Relaxed structures from a DFT study of interstitial C near the interface of nitrided SiO2 on 4H-SiC(11-20)

They can include metastable forms and reference structures, such as a clean host or a free molecule. Learned potentials proposed many of the starting structures, and made any amorphous part.

A periodic cell (C69H4N12O60Si107, charge -2), relaxed in r2SCAN:
252
Lattice="10.6618 0 0 0 10.0772 0 0.2082 1.0451 27.3764" pbc="T T T"
Si 2.61 0.146 0.593
C 2.697 2.113 0.566
Si 0.919 2.864 0.649
Si 7.99 0.39 0.731
Si 9.914 5.371 0.703
Si 6.169 7.806 0.711
C 6.277 9.68 0.703
Si 6.241 2.841 0.795
Si 4.562 5.272 0.782
Si 0.915 7.819 0.776
N 0.978 9.584 0.848
N 7.828 2.14 0.921
N 0.842 4.628 0.855
N 6.186 4.593 0.903
N 4.597 7.023 0.904
N 9.987 7.122 0.9
C 0.016 2.114 2.146
C 8.907 4.656 2.141
C 7.183 7.16 2.144
C 3.594 9.647 2.122
Si 0.053 0.226 2.175
Si 5.349 0.252 2.204
Si 3.554 2.732 2.21
Si 8.888 2.766 2.193
C 3.556 4.628 2.221
Si 1.793 5.258 2.207
Si 7.14 5.274 2.205
C 1.853 7.138 2.22
Si 3.623 7.742 2.21
Si 8.957 7.789 2.18
C 8.938 9.688 2.154
C 5.321 2.136 2.256
Si 2.697 0.206 3.71
Si 8.049 0.239 3.738
C 2.669 2.109 3.738
Si 0.893 2.744 3.734
Si 9.8 5.274 3.735
C 9.813 7.174 3.743
Si 6.281 7.791 3.727
C 0.917 9.678 3.739
C 6.264 9.682 3.728
C 8.038 2.142 3.763
Si 6.248 2.76 3.775
C 0.912 4.635 3.752
C 6.262 4.652 3.762
Si 4.472 5.267 3.763
C 4.502 7.164 3.758
Si 0.942 7.787 3.755
Si 0.04 0.233 5.282
Si 5.375 0.235 5.275
C 5.359 2.13 5.3
C 10.689 2.128 5.288
Si 3.58 2.747 5.286
Si 8.917 2.758 5.3
C 3.587 4.635 5.29
C 8.92 4.645 5.279
Si 1.812 5.27 5.282
Si 7.148 5.279 5.29
C 1.83 7.164 5.279
C 7.163 7.171 5.263
Si 3.606 7.794 5.279
Si 8.936 7.798 5.279
C 3.597 9.681 5.258
C 8.928 9.684 5.272
C 2.697 2.132 6.831
C 8.028 2.135 6.84
Si 0.924 2.757 6.825
Si 6.252 2.761 6.831
C 0.931 4.643 6.821
C 6.262 4.648 6.827
Si 4.486 5.276 6.821
Si 9.82 5.281 6.813
C 4.498 7.17 6.812
C 9.831 7.171 6.807
Si 0.943 7.798 6.81
Si 6.274 7.801 6.804
C 0.936 9.684 6.822
C 6.266 9.686 6.808
Si 2.71 10.316 6.813
Si 8.041 10.315 6.815
Si 1.827 5.281 8.349
Si 7.162 5.286 8.35
C 1.84 7.174 8.336
C 7.172 7.175 8.33
Si 3.614 7.804 8.348
Si 8.945 7.803 8.336
C 3.605 9.691 8.348
C 8.939 9.689 8.348
Si 5.379 10.319 8.341
C 5.365 2.138 8.366
C 10.699 2.135 8.367
Si 3.592 2.762 8.368
Si 8.926 2.761 8.373
C 3.6 4.649 8.359
C 8.935 4.649 8.355
Si 10.714 10.319 8.365
C 2.702 2.139 9.919
C 8.033 2.14 9.916
Si 0.925 2.761 9.9
Si 6.26 2.768 9.892
C 0.939 4.649 9.89
C 6.275 4.656 9.892
Si 4.501 5.288 9.883
Si 9.826 5.281 9.886
C 4.516 7.182 9.883
C 9.845 7.175 9.867
Si 0.96 7.804 9.872
Si 6.29 7.809 9.863
C 0.949 9.69 9.912
C 6.28 9.694 9.872
Si 2.721 10.319 9.896
Si 8.055 10.324 9.889
C 10.701 2.136 11.441
C 5.378 2.155 11.427
C 8.93 4.648 11.438
C 3.627 4.664 11.426
Si 1.841 5.278 11.41
Si 7.158 5.295 11.421
C 1.86 7.183 11.394
C 7.189 7.191 11.394
Si 3.639 7.81 11.42
Si 8.977 7.81 11.4
C 3.619 9.704 11.442
C 8.949 9.7 11.426
Si 5.405 10.33 11.4
Si 3.592 2.773 11.451
Si 8.918 2.755 11.456
Si 10.725 10.314 11.456
Si 9.854 5.294 12.939
C 9.902 7.18 12.935
Si 1.008 7.802 12.947
Si 6.333 7.81 12.948
C 6.304 9.703 12.94
C 8.019 2.134 13.039
C 2.668 2.154 13.039
Si 0.894 2.735 12.997
Si 6.252 2.782 12.973
C 0.942 4.638 12.963
C 6.275 4.672 13.009
Si 4.492 5.299 12.978
C 4.567 7.182 12.989
Si 2.719 10.347 12.99
Si 8.077 10.307 12.988
C 0.966 9.69 13.064
N 2.03 7.119 14.22
N 10.578 2.023 14.313
N 5.231 2.155 14.262
N 3.504 4.638 14.303
N 7.338 7.154 14.255
N 9.023 9.591 14.329
Si 1.894 5.384 14.39
Si 7.254 5.397 14.447
Si 3.609 7.831 14.449
Si 8.953 7.83 14.408
Si 5.367 10.466 14.36
Si 8.995 2.778 14.525
Si 3.647 2.885 14.459
C 9.009 4.681 14.533
C 3.67 9.695 14.471
Si 10.607 10.348 14.531
H 3.156 10.043 15.377
O 6.391 10.145 15.567
O 0.934 5.169 15.714
O 9.658 7.125 15.726
H 8.422 2.288 15.799
O 6.479 4.97 15.805
Si 9.993 5.514 15.899
O 4.22 7.322 15.871
O 3.143 2.539 15.992
O 0.448 9.944 16.053
O 4.17 4.693 17.119
Si 6.44 10.029 17.147
Si 5.75 5.072 17.222
Si 3.356 3.33 17.407
O 9.562 5.07 17.395
Si 4.644 7.623 17.397
O 5.169 9.139 17.582
O 7.803 9.331 17.601
Si 0.558 10.068 17.674
O 6.461 1.422 17.77
O 5.825 6.582 17.781
O 0.359 1.536 18.082
O 1.943 3.603 18.11
O 6.425 4.015 18.233
O 2.036 9.617 18.159
O 3.394 7.429 18.398
O 4.254 2.499 18.482
O 10.136 9.22 18.549
Si 5.86 2.576 18.698
Si 0.953 2.702 19.02
Si 9.911 5.092 18.977
Si 8.584 9.31 19.013
O 0.439 6.154 19.261
Si 2.764 8.653 19.251
O 10.367 3.616 19.463
O 7.995 8.056 19.834
O 8.625 5.516 19.875
O 8.291 10.622 19.931
O 4.001 9.378 20
O 6.329 2.351 20.21
O 1.783 2.116 20.274
O 1.7 8.165 20.344
Si 0.781 6.879 20.709
Si 8.493 6.857 20.794
Si 7.225 1.224 20.955
O 9.964 7.31 21.295
Si 4.57 9.802 21.449
O 6.158 10.172 21.442
O 3.736 1.048 21.824
Si 2.314 1.801 21.759
O 7.488 6.622 22.031
O 8.065 1.97 22.119
C 1.452 5.866 22.068
O 1.163 0.899 22.47
O 2.665 5.855 22.46
O 4.301 8.604 22.492
O 2.569 3.119 22.65
O 9.656 4.145 22.652
O 6.983 4.212 22.923
Si 8.322 3.292 23.039
Si 0.212 5.123 23.244
Si 6.832 5.791 23.277
O 5.305 6.301 23.52
Si 4.897 7.859 23.796
O 6.345 8.534 24.043
O 10.171 6.315 24.077
Si 1.014 10.788 24.072
Si 2.282 3.35 24.226
O 1.067 4.373 24.409
O 10.117 10.728 24.433
O 1.843 9.496 24.531
O 8.553 2.784 24.569
O 7.649 5.968 24.674
O 1.718 1.95 24.831
O 7.539 10.513 24.995
O 3.587 3.718 25.093
O 3.975 8.193 25.101
O 8.841 8.241 25.052
Si 8.869 1.328 25.187
Si 9.05 6.637 25.152
Si 7.387 8.924 25.183
Si 2.818 9.121 25.765
Si 4.019 3.977 26.623
O 9.439 6.11 26.633
O 6.858 8.399 26.61
O 3.362 10.444 26.61
O 9.136 1.309 26.775
O 5.574 3.459 26.84
H 0.375 3.582 26.802
O 4.09 5.606 26.847
O 1.872 8.323 26.808
H 5.946 11.074 27.189

A periodic cell (C69H4N12O60Si107, charge -2), relaxed in r2SCAN:
252
Lattice="10.6618 0 0 0 10.0772 0 0.2082 1.0451 27.3764" pbc="T T T"
Si 2.63 0.186 0.611
C 2.719 2.145 0.586
Si 8.007 0.413 0.745
Si 0.944 2.888 0.654
Si 9.943 5.394 0.691
Si 6.194 7.83 0.722
C 6.295 9.703 0.712
Si 6.26 2.866 0.813
Si 4.587 5.303 0.807
Si 0.93 7.854 0.765
N 7.845 2.162 0.93
N 6.208 4.618 0.918
N 0.867 4.653 0.858
N 4.621 7.053 0.913
N 10.003 7.145 0.895
N 0.997 9.618 0.855
C 0.032 2.137 2.149
C 8.928 4.678 2.134
C 3.611 9.671 2.133
Si 0.068 0.249 2.183
Si 5.366 0.274 2.214
Si 3.572 2.756 2.227
Si 8.906 2.788 2.199
C 3.575 4.653 2.239
Si 1.813 5.282 2.213
Si 7.162 5.296 2.216
C 1.87 7.162 2.209
C 7.203 7.181 2.154
Si 3.64 7.768 2.217
Si 8.977 7.808 2.185
C 8.956 9.707 2.163
C 5.338 2.157 2.269
Si 2.712 0.223 3.72
Si 8.065 0.255 3.747
C 2.683 2.126 3.748
Si 0.908 2.762 3.74
Si 9.817 5.29 3.737
C 9.831 7.189 3.746
Si 6.296 7.808 3.736
C 0.932 9.695 3.745
C 6.28 9.699 3.736
C 8.054 2.158 3.768
Si 6.264 2.776 3.787
C 0.928 4.653 3.756
C 6.28 4.669 3.772
Si 4.488 5.285 3.777
C 4.517 7.182 3.765
Si 0.959 7.804 3.754
Si 0.053 0.245 5.288
Si 5.387 0.247 5.283
C 0.04 2.139 5.293
C 5.371 2.141 5.307
Si 3.592 2.758 5.295
Si 8.93 2.769 5.306
C 3.601 4.646 5.3
C 8.934 4.656 5.281
Si 1.825 5.282 5.288
Si 7.162 5.29 5.299
C 1.843 7.176 5.28
C 7.177 7.183 5.271
Si 3.618 7.806 5.286
Si 8.95 7.809 5.284
C 3.61 9.693 5.265
C 8.941 9.695 5.278
C 2.706 2.137 6.836
C 8.039 2.141 6.845
Si 0.934 2.763 6.831
Si 6.262 2.768 6.839
C 0.942 4.649 6.826
C 6.273 4.654 6.834
Si 4.497 5.281 6.83
Si 9.831 5.287 6.819
C 4.508 7.176 6.818
C 9.842 7.177 6.812
Si 0.953 7.803 6.814
Si 6.284 7.807 6.811
C 0.946 9.69 6.828
C 6.276 9.692 6.815
Si 2.72 10.322 6.819
Si 8.051 10.321 6.821
C 1.847 7.174 8.34
C 7.179 7.176 8.337
Si 8.952 7.803 8.342
Si 5.386 10.32 8.347
C 5.373 2.138 8.37
C 10.706 2.135 8.371
Si 3.599 2.763 8.373
Si 8.933 2.762 8.379
C 3.607 4.649 8.366
C 8.942 4.649 8.36
Si 1.834 5.281 8.356
Si 7.169 5.287 8.358
Si 3.621 7.804 8.353
C 3.612 9.691 8.353
C 8.946 9.689 8.354
Si 10.721 10.319 8.37
C 2.706 2.134 9.922
C 8.038 2.135 9.919
Si 0.928 2.755 9.907
Si 6.265 2.764 9.897
C 0.943 4.643 9.896
C 6.279 4.652 9.899
Si 4.504 5.283 9.891
Si 9.83 5.275 9.894
C 4.52 7.176 9.887
C 9.849 7.17 9.874
Si 0.964 7.798 9.876
Si 6.293 7.804 9.87
C 0.952 9.684 9.916
C 6.284 9.689 9.878
Si 2.724 10.314 9.9
Si 8.059 10.319 9.894
C 5.38 2.145 11.429
C 10.702 2.125 11.447
C 8.93 4.638 11.444
C 3.627 4.653 11.432
Si 1.841 5.266 11.418
Si 7.159 5.285 11.43
C 1.86 7.171 11.398
C 7.19 7.181 11.4
Si 3.639 7.799 11.421
Si 8.977 7.799 11.407
C 3.619 9.694 11.444
C 8.948 9.689 11.431
Si 5.406 10.321 11.404
Si 8.919 2.745 11.462
Si 3.593 2.762 11.456
Si 10.724 10.303 11.46
Si 9.85 5.277 12.95
C 9.898 7.164 12.944
Si 1.003 7.784 12.949
C 6.301 9.688 12.945
C 2.667 2.137 13.039
C 8.02 2.119 13.044
Si 0.892 2.714 13.009
Si 6.252 2.768 12.976
C 0.937 4.62 12.973
C 6.272 4.657 13.016
Si 4.488 5.284 12.985
C 4.564 7.167 12.986
Si 6.329 7.795 12.955
Si 2.714 10.332 12.99
Si 8.075 10.292 12.993
C 0.962 9.671 13.062
N 2.023 7.101 14.22
N 10.579 1.989 14.33
N 5.228 2.139 14.259
N 3.498 4.62 14.308
N 7.329 7.132 14.263
N 9.015 9.57 14.334
Si 1.888 5.367 14.399
Si 3.602 7.812 14.441
Si 8.943 7.809 14.416
Si 5.356 10.451 14.358
Si 8.994 2.751 14.535
Si 3.645 2.866 14.46
C 9.001 4.658 14.544
Si 7.242 5.375 14.462
C 3.662 9.676 14.469
Si 10.607 10.307 14.538
H 3.147 10.024 15.374
O 6.359 10.129 15.577
O 0.924 5.158 15.723
O 9.641 7.103 15.737
H 8.413 2.263 15.806
O 6.459 4.941 15.817
Si 9.981 5.493 15.907
O 4.216 7.279 15.85
O 3.143 2.499 15.986
O 0.458 9.806 16.034
O 4.129 4.654 17.122
Si 5.709 5.033 17.228
Si 6.369 10.002 17.156
Si 3.311 3.29 17.41
O 9.54 5.053 17.405
Si 4.6 7.574 17.386
O 5.098 9.1 17.571
O 7.737 9.308 17.596
Si 0.492 9.946 17.664
O 6.382 1.385 17.797
O 5.786 6.545 17.786
O 0.252 1.44 17.936
O 1.857 3.522 18.045
O 6.381 3.977 18.244
O 3.323 7.331 18.343
O 1.921 9.48 18.274
O 4.194 2.476 18.507
O 10.053 9.12 18.545
Si 5.798 2.55 18.729
Si 0.867 2.571 18.906
Si 9.867 4.987 18.987
Si 8.503 9.25 19.01
O 0.431 5.995 19.328
Si 2.715 8.49 19.294
O 10.29 3.484 19.409
O 7.863 7.983 19.784
O 8.612 5.457 19.911
O 3.996 9.169 20.005
O 8.247 10.55 19.956
O 1.691 1.838 20.068
O 6.304 2.315 20.227
O 1.759 7.901 20.461
Si 0.649 6.771 20.74
Si 8.418 6.835 20.768
Si 7.185 1.18 20.971
O 9.882 7.4 21.2
Si 4.535 9.697 21.434
O 6.111 10.128 21.448
Si 2.269 1.78 21.583
O 3.522 4.174 21.641
O 3.623 0.89 21.738
O 1.011 5.736 21.923
O 7.458 6.603 22.039
O 8.043 1.937 22.127
C 2.813 3.366 22.325
O 1.103 0.976 22.417
O 4.312 8.517 22.515
O 9.692 4.092 22.646
O 7.011 4.2 22.943
Si 8.333 3.259 23.038
Si 0.188 5.137 23.185
Si 6.83 5.772 23.303
O 5.311 6.295 23.598
Si 4.939 7.87 23.85
O 10.143 6.35 23.964
Si 1.065 10.899 24.02
Si 2.41 3.493 24.113
O 6.384 8.548 24.06
O 1.202 4.578 24.299
O 1.943 9.632 24.487
O 10.196 10.761 24.487
O 8.589 2.786 24.573
O 1.746 2.115 24.693
O 7.675 5.97 24.682
O 8.88 8.249 25.047
O 7.597 10.522 25
O 3.627 3.82 25.126
Si 9.084 6.647 25.122
O 4.004 8.239 25.133
Si 8.923 1.341 25.208
Si 7.433 8.939 25.198
Si 2.845 9.204 25.755
O 9.526 6.123 26.588
O 6.903 8.42 26.626
O 3.386 10.51 26.618
Si 4.042 4.022 26.653
O 9.162 1.334 26.797
H 0.414 3.609 26.796
O 1.866 8.4 26.767
O 5.593 3.492 26.86
O 4.11 5.651 26.876
H 5.964 11.097 27.199

A periodic cell (C69H4N12O60Si107, charge -1, net moment 1 μB), relaxed in r2SCAN:
252
Lattice="10.6618 0 0 0 10.0772 0 0.2082 1.0451 27.3764" pbc="T T T"
Si 2.639 0.191 0.597
C 2.729 2.151 0.575
Si 0.954 2.894 0.634
Si 8.018 0.418 0.732
Si 9.952 5.399 0.681
Si 6.204 7.834 0.713
C 6.305 9.707 0.708
Si 6.27 2.872 0.794
Si 4.596 5.309 0.796
Si 0.938 7.862 0.76
N 7.854 2.168 0.921
N 6.218 4.624 0.914
N 0.878 4.657 0.857
N 4.632 7.058 0.919
N 10.013 7.151 0.901
N 1.008 9.624 0.855
C 0.043 2.143 2.138
C 8.939 4.683 2.132
C 3.62 9.676 2.132
Si 0.077 0.255 2.172
Si 5.376 0.28 2.204
Si 3.583 2.76 2.209
Si 8.915 2.792 2.182
C 3.586 4.658 2.233
Si 1.822 5.288 2.204
Si 7.171 5.301 2.208
C 1.876 7.17 2.215
C 7.209 7.188 2.159
Si 3.648 7.772 2.212
Si 8.984 7.814 2.182
C 8.964 9.715 2.163
C 5.349 2.162 2.257
Si 2.72 0.231 3.712
Si 8.071 0.26 3.737
C 2.694 2.131 3.735
Si 0.919 2.765 3.725
Si 9.824 5.295 3.73
Si 6.301 7.812 3.736
C 0.94 9.7 3.743
C 6.287 9.704 3.733
C 8.064 2.163 3.757
Si 6.272 2.78 3.77
C 0.937 4.658 3.752
C 6.287 4.674 3.768
Si 4.495 5.288 3.77
C 4.519 7.189 3.771
C 9.834 7.196 3.752
Si 0.961 7.807 3.752
Si 0.06 0.249 5.283
Si 5.394 0.25 5.275
C 0.049 2.143 5.279
C 5.38 2.145 5.295
Si 3.599 2.761 5.28
Si 8.938 2.772 5.293
C 3.605 4.651 5.297
C 8.94 4.661 5.278
Si 1.828 5.283 5.287
Si 7.166 5.294 5.296
C 1.843 7.181 5.287
C 7.177 7.188 5.279
Si 3.621 7.808 5.291
Si 8.951 7.811 5.287
C 3.614 9.696 5.267
C 8.946 9.699 5.28
C 2.714 2.14 6.824
C 8.046 2.145 6.832
Si 0.939 2.764 6.819
Si 6.269 2.769 6.828
C 0.942 4.653 6.826
C 6.274 4.658 6.832
Si 4.497 5.284 6.83
Si 9.831 5.288 6.82
C 4.505 7.18 6.829
C 9.838 7.181 6.822
Si 0.952 7.804 6.821
Si 6.282 7.808 6.815
C 0.947 9.693 6.827
C 6.277 9.695 6.815
Si 2.722 10.324 6.815
Si 8.055 10.326 6.819
C 7.172 7.179 8.348
Si 5.387 10.324 8.349
C 5.378 2.142 8.358
C 10.711 2.137 8.36
Si 3.602 2.763 8.367
Si 8.935 2.763 8.37
C 3.606 4.652 8.365
C 8.939 4.651 8.36
Si 1.83 5.282 8.361
Si 7.165 5.287 8.363
C 1.84 7.177 8.352
Si 3.616 7.804 8.362
Si 8.948 7.803 8.354
C 3.61 9.693 8.358
C 8.944 9.691 8.357
Si 10.72 10.321 8.369
C 2.709 2.136 9.913
C 8.04 2.137 9.911
Si 0.93 2.755 9.904
Si 6.264 2.765 9.893
C 0.937 4.644 9.897
C 6.273 4.654 9.9
Si 4.497 5.283 9.898
Si 9.823 5.276 9.901
C 4.511 7.179 9.898
C 9.84 7.172 9.887
Si 0.956 7.796 9.888
Si 6.287 7.803 9.883
C 0.947 9.685 9.918
C 6.278 9.69 9.88
Si 2.722 10.317 9.906
Si 8.055 10.32 9.898
C 5.38 2.147 11.422
C 10.701 2.127 11.441
C 8.922 4.639 11.447
C 3.617 4.654 11.433
Si 1.83 5.265 11.429
Si 7.15 5.285 11.44
C 1.849 7.171 11.409
C 7.179 7.181 11.412
Si 3.63 7.798 11.439
Si 8.966 7.798 11.423
C 3.611 9.695 11.45
C 8.94 9.69 11.437
Si 5.398 10.322 11.411
Si 8.917 2.745 11.463
Si 3.59 2.763 11.456
Si 10.717 10.306 11.469
C 6.291 9.689 12.949
C 2.663 2.139 13.036
C 8.017 2.122 13.04
Si 0.887 2.714 13.012
Si 6.248 2.768 12.98
C 0.927 4.62 12.977
C 6.263 4.658 13.019
Si 4.478 5.285 12.995
Si 9.839 5.277 12.962
C 4.552 7.168 12.996
C 9.886 7.165 12.955
Si 0.993 7.783 12.965
Si 6.317 7.794 12.97
Si 2.705 10.332 13.001
Si 8.066 10.294 13.005
C 0.951 9.671 13.063
N 2.013 7.1 14.228
N 10.572 1.989 14.324
N 5.221 2.139 14.252
N 3.487 4.619 14.308
N 7.318 7.132 14.271
N 9.004 9.571 14.338
Si 1.878 5.366 14.411
Si 8.931 7.81 14.435
Si 5.348 10.453 14.372
Si 8.989 2.755 14.541
Si 3.638 2.866 14.471
C 8.991 4.66 14.55
Si 7.23 5.373 14.477
Si 3.592 7.812 14.458
C 3.651 9.678 14.476
Si 10.599 10.307 14.55
H 3.139 10.026 15.383
O 6.357 10.128 15.579
O 0.911 5.155 15.726
O 9.632 7.101 15.746
H 8.404 2.258 15.805
O 6.443 4.934 15.82
Si 9.97 5.491 15.925
O 4.216 7.273 15.851
O 3.138 2.496 15.988
O 0.453 9.802 16.033
O 4.121 4.648 17.121
Si 5.7 5.026 17.241
Si 6.366 9.999 17.164
Si 3.304 3.285 17.422
O 9.526 5.045 17.412
Si 4.595 7.569 17.394
O 5.092 9.097 17.562
O 7.734 9.303 17.595
Si 0.49 9.942 17.672
O 6.375 1.384 17.794
O 5.782 6.541 17.787
O 0.246 1.436 17.928
O 1.846 3.515 18.042
O 6.375 3.97 18.248
O 3.311 7.324 18.335
O 1.922 9.477 18.27
O 4.189 2.468 18.51
O 10.05 9.111 18.541
Si 5.793 2.543 18.739
Si 0.859 2.562 18.91
Si 9.858 4.978 18.999
Si 8.501 9.242 19.013
O 0.422 5.987 19.33
Si 2.712 8.482 19.295
O 10.28 3.473 19.409
O 7.859 7.974 19.781
O 8.602 5.449 19.918
O 4.005 9.143 20.002
O 8.248 10.544 19.954
O 1.685 1.823 20.062
O 6.304 2.305 20.232
O 1.75 7.9 20.457
Si 0.645 6.767 20.741
Si 8.413 6.83 20.772
Si 7.187 1.17 20.975
O 9.877 7.396 21.2
Si 4.538 9.686 21.429
O 6.115 10.114 21.446
Si 2.275 1.778 21.576
O 3.506 4.179 21.611
O 3.626 0.88 21.715
O 1.012 5.737 21.924
O 7.455 6.602 22.045
O 8.045 1.928 22.131
C 2.8 3.365 22.308
O 1.113 0.966 22.414
O 4.311 8.514 22.521
O 9.697 4.085 22.644
O 7.016 4.194 22.949
Si 8.339 3.253 23.035
Si 0.196 5.128 23.183
Si 6.83 5.765 23.305
O 5.313 6.29 23.608
Si 4.944 7.865 23.848
O 10.147 6.341 23.963
Si 1.075 10.898 24.014
Si 2.412 3.49 24.089
O 6.388 8.546 24.063
O 1.205 4.573 24.305
O 1.949 9.629 24.491
O 10.207 10.753 24.489
O 8.597 2.782 24.574
O 1.757 2.112 24.691
O 7.676 5.967 24.689
O 7.606 10.519 25.015
O 3.63 3.823 25.111
Si 9.087 6.641 25.113
O 4.016 8.236 25.142
O 8.889 8.244 25.05
Si 8.936 1.337 25.201
Si 7.442 8.934 25.193
Si 2.857 9.201 25.747
Si 4.049 4.028 26.628
O 9.532 6.125 26.589
O 6.916 8.416 26.629
O 3.4 10.508 26.62
O 9.179 1.335 26.797
H 0.418 3.618 26.781
O 1.882 8.403 26.776
O 5.601 3.498 26.85
O 4.118 5.655 26.873
H 5.976 11.098 27.192
